Computed values

PBE+D3(BJ) predicts that hexagonal BiSbS4 [P-6m2] has a D_calc of 5.623 g cm⁻³, a mean nearest-neighbour distance of 2.753 Å, an a-axis length of 3.751 Å, a unit-cell parameter c of 11.12 Å and a mean Sb-site bond distance (CN = 6) of 2.726 Å.
PBE+D3(BJ) predicts that monoclinic VHf2S2Se4 [C2/m] (remark: doubtful: a missing or small moment may come from starting with too little spin, or none) has a density of states N(E) averaged over approximately EF ± 0.2 eV of 0.576 states/eV per atom.